Within PBEsol, the (11-20) surface plane of Nb4GeC2Sb (space group No. 187) (6.5 Å film) is found to have a surface formation energy of 2.29 J m⁻². The (11-20) surface plane of InZnCsCl6 (space group No. 149) (9.7 Å film) was studied in HSE06, where its surface formation energy equals 0.09 J m⁻². Within BLYP, the (100) surface plane of Zn2BaSb2 (space group No. 129) (12.6 Å film) (remark: doubtful: it includes the strain energy of another functional's geometry) is found to have a surface formation energy of 0.12 J m⁻². Within PBEsol, the (001) surface plane of AlGaHf (space group No. 129) (7.0 Å film) is found to have a surface formation energy of 1.75 J m⁻². The (110) surface of Au4Ag3Sn2 (space group C2/m) (7.7 Å film) was studied in PBEsol, where its surface formation energy equals 0.87 J m⁻². Within HSE06, the (100) surface of CaMgZn2Al (space group I-4m2) (12.6 Å film) (remark: doubtful: it includes the strain energy of another functional's geometry) is found to have a surface formation energy of 0.97 J m⁻². Within PBEsol, the (100) surface plane of GaNiLa2Si2 (space group No. 44) (4.1 Å film) is found to have a surface formation energy of 1.31 J m⁻². The (111) surface plane of fluorite-type NpH2 (5.9 Å film) was studied in PBEsol (remark: not the ground state), where its surface formation energy equals 1.09 J m⁻². The (101) surface plane of AgCa5 (space group No. 123) (11.0 Å film) was studied in HSE06 (remark: doubtful: it includes the strain energy of another functional's geometry), where its surface formation energy equals 0.61 J m⁻². Within r2SCAN+rVV10, the (10-10) surface plane of PtCuF6 (space group No. 148) (5.8 Å film) (remark: doubtful: it includes the strain energy of another functional's geometry) is found to have a surface formation energy of 0.80 J m⁻². Within r2SCAN, the (001) surface plane of AlIr8 (space group No. 139) (5.8 Å film) is found to have a surface formation energy of 2.91 J m⁻². The (110) surface of NbRhSb (space group F-43m) (10.9 Å film) was studied in r2SCAN, where its surface formation energy equals 1.12 J m⁻². Within PBEsol, the (11-20) surface plane of Sn4SbP2 (space group No. 166) (10.2 Å film) is found to have a surface formation energy of 0.52 J m⁻². Within HSE12s, the (010) surface plane of CdPb2SSe2 (space group No. 44) (8.9 Å film) (remark: doubtful: it includes the strain energy of another functional's geometry) is found to have a surface formation energy of 0.22 J m⁻². The (11-20) surface plane of Pt2SrSi (space group No. 180) (10.3 Å film) was studied in MS0 (remark: doubtful: it includes the strain energy of another functional's geometry), where its surface formation energy equals 1.39 J m⁻². Within PET-OMat-S (machine-learned potential), the (11-20) surface plane of VTaN (space group No. 156) (6.0 Å film) is found to have a surface formation energy of 2.68 J m⁻². Within PET-OMAD-S (machine-learned potential), the (11-20) surface plane of Sn2Si7C (space group No. 160) (5.8 Å film) is found to have a surface formation energy of 1.12 J m⁻². The (010) surface plane of SnAuSbTe3 (space group No. 11) (6.4 Å film) was studied in r2SCAN (remark: doubtful: it includes the strain energy of another functional's geometry), where its surface formation energy equals 0.17 J m⁻². Within PET-OMat-S (machine-learned potential), the (100) surface plane of TaCr2MnO8 (space group No. 65) (9.5 Å film) (remark: not the ground state) is found to have a surface formation energy of 0.71 J m⁻². Within MS1, the (11-20) surface plane of Pd2BaGe (space group No. 166) (13.1 Å film) (remark: doubtful: it includes the strain energy of another functional's geometry) is found to have a surface formation energy of 0.83 J m⁻². The (100) surface plane of AgAu2 (space group No. 63) (4.1 Å film) was studied in HSE06 (remark: doubtful: it includes the strain energy of another functional's geometry), where its surface formation energy equals 0.95 J m⁻². The (111) surface of Y6Al2C (space group Fm-3m) (22.1 Å film) was studied in LDA (remark: doubtful: it includes the strain energy of another functional's geometry), where its surface formation energy equals 1.21 J m⁻². The (100) surface plane of NiPt2Ti3Ge3 (space group No. 44) (8.2 Å film) was studied in MACE-MPA-0 (machine-learned potential), where its surface formation energy equals 1.65 J m⁻². Within rev-vdW-DF2, the (001) surface plane of Ti4HfN4 (space group No. 87) (4.2 Å film) (remark: doubtful: it includes the strain energy of another functional's geometry) is found to have a surface formation energy of 1.79 J m⁻². Within PBEsol, the (11-20) surface of BaTlAs (space group P3m1) (11.5 Å film) is found to have a surface formation energy of 0.49 J m⁻². Within PBEsol, the (110) surface plane of Ba4P2O (space group No. 64) (13.0 Å film) is found to have a surface formation energy of 0.57 J m⁻². Within PBEsol, the (100) surface plane of Ga4Sr3 (space group No. 71) (10.7 Å film) is found to have a surface formation energy of 0.86 J m⁻². Within WC, the (010) surface plane of SnAg5 (space group No. 65) (18.1 Å film) (remark: doubtful: it includes the strain energy of another functional's geometry) is found to have a surface formation energy of 1.20 J m⁻². Within r2SCAN+D4, the (001) surface of BaCu2S2 (space group Pnma) (20.4 Å film) (remark: doubtful: it includes the strain energy of another functional's geometry) is found to have a surface formation energy of 0.83 J m⁻². Within HSE06, the (001) surface plane of InCa3N3 (space group No. 63) (10.0 Å film) is found to have a surface formation energy of 0.61 J m⁻². The (10-10) surface plane of CoFe3Ta2 (space group No. 194) (12.2 Å film) was studied in HSE06 (remark: doubtful: it includes the strain energy of another functional's geometry), where its surface formation energy equals 2.56 J m⁻². Within r2SCAN, the (10-10) surface plane of C14 V2Zr (8.9 Å film) is found to have a surface formation energy of 2.02 J m⁻².